Computed values

## individual Mo adatom on Cu(100) at +3% (tensile) in-plane biaxial strain
DFT (PBEsol) results
remark: the same calculation in r2SCAN+rVV10 missed its lab check on metal adatoms
E_ads (vs. isolated atom, negative = bound): -3.225 eV

## In adatom on Ru(0001)
DFT (PBEsol) results
remark: the same calculation in r2SCAN+rVV10 missed its lab check on metal adatoms
E_ads (vs. isolated atom, negative = bound): -3.517 eV